According to r2SCAN+U, monoclinic NaMgMn(PO4)2 (Cm) (element: Na) has a mean binding energy of sodium in the compound of 3.68 eV per atom, a mean deinsertion voltage from the starting composition to the Na-free host of 3.68 V, a volume change upon sodium uptake relative to the sodium-free structure of 14.4 %, an energy above competing phases after complete Na removal of 24 meV atom⁻¹ and a V_avg for complete Na removal of 3.68 V. At the r2SCAN+U level, Na4FeO5 (P-1) (element: Na) shows a mean binding energy of sodium in the compound of 3.13 eV per atom, a mean deinsertion voltage from the starting composition to the Na-free host of 3.13 V, a volume change upon sodium uptake relative to the sodium-free structure of 61.0 % and an energy above competing phases after complete Na removal of 396 meV atom⁻¹.